Calculated properties

Formula & Case & Functional & Remark & Result \\
\hline
rutile TiO₂ supercell (8 formula units) with 1 N and 1 F substituting for O atoms & lowest-energy configuration in the search, zero-stress geometry, symmetry Cm, a ≤ b along the parent rutile axes & PBEsol on r²SCAN+rVV10 geometries & not checked against measurements & mean Born effective charge of Ti along a 5.93 e; mean Born effective charge of Ti along b 5.93 e; mean Born effective charge of Ti along c 7.03 e; mean Born effective charge of O along a -3.01 e; mean Born effective charge of O along b -3.01 e; mean Born effective charge of O along c -3.59 e \\
rutile-type TiO₂ & (001) thin film, 0% in-plane biaxial strain, P42/mnm structure, parent rutile axes a ≤ b & PBEsol on r²SCAN+rVV10 geometries & not checked against measurements & mean Born effective charge of Ti along a 6.29 e; mean Born effective charge of Ti along b 6.29 e; mean Born effective charge of Ti along c 7.65 e; mean Born effective charge of O along a -3.14 e; mean Born effective charge of O along b -3.14 e; mean Born effective charge of O along c -3.83 e \\
a (110) superlattice of rutile TiO2 and HfO2 & 2 and 1 cation planes in turn, stress-free, space group P-1, the ideal rutile cell's axes a ≤ b & PBEsol on r²SCAN+rVV10 geometries & not checked against measurements; the rutile cell can't hold a distortion that may lower it & mean Born effective charge of Ti along a 5.31 e; mean Born effective charge of Ti along b 5.19 e; mean Born effective charge of Ti along c 7.03 e; mean Born effective charge of Hf along a 5.96 e; mean Born effective charge of Hf along b 6.07 e; mean Born effective charge of Hf along c 6.17 e \\
Ge-doped rutile TiO₂ (1 Ge replacing Ti in 8 formula units) & (110) thin film, -2% in-plane biaxial strain, C2/m structure, parent rutile axes a ≤ b & PBEsol on r²SCAN+rVV10 geometries & not checked against measurements; for one orientation of the dopants & mean Born effective charge of Ti along a 5.81 e; mean Born effective charge of Ti along b 5.81 e; mean Born effective charge of Ti along c 7.15 e; mean Born effective charge of Ge along a 4.82 e; mean Born effective charge of Ge along b 4.82 e; mean Born effective charge of Ge along c 5.33 e \\
perovskite (SrTiO₃)_4 containing 1 substitutional Zr at Ti positions & biaxially strained (110) film, ε = +2%, space group P1, pseudo-cubic frame with a ≤ b & PBEsol on r²SCAN+rVV10 geometries & not checked against measurements; for one orientation of the dopants & mean Born effective charge of Ti along a 6.39 e; mean Born effective charge of Ti along b 6.44 e; mean Born effective charge of Ti along c 5.90 e; mean Born effective charge of O along a -2.98 e; mean Born effective charge of O along b -2.99 e; mean Born effective charge of O along c -2.88 e \\
4-formula-unit SrTiO₃ perovskite supercell with 1 Na substituted for Sr and 1 F for O & lowest-energy config. found, stress = 0, SG Cm, pseudocubic a ≤ b ≤ c & PBEsol on r²SCAN+rVV10 geometries & not checked against measurements & mean Born effective charge of Ti along a 6.81 e; mean Born effective charge of Ti along b 6.19 e; mean Born effective charge of Ti along c 6.69 e; mean Born effective charge of O along a -3.14 e; mean Born effective charge of O along b -2.83 e; mean Born effective charge of O along c -3.12 e \\
rutile (001) TiO₂/GeO₂ SL & 1 and 3 cation planes in turn, stress-free, space group Cmmm, the ideal rutile cell's axes a ≤ b & PBEsol on r²SCAN+rVV10 geometries & not checked against measurements & mean Born effective charge of Ti along a 5.43 e; mean Born effective charge of Ti along b 5.43 e; mean Born effective charge of Ti along c 6.40 e; mean Born effective charge of Ge along a 4.34 e; mean Born effective charge of Ge along b 4.34 e; mean Born effective charge of Ge along c 4.74 e \\